- Cd1 Pb2 Sn1 Te4 in P4/mmm, 57% unlike-species pairs, P4mm ordering: PBEsol configurational energy relative to the ordered P4mm structure containing 29% unlike pairs 5.420 meV per atom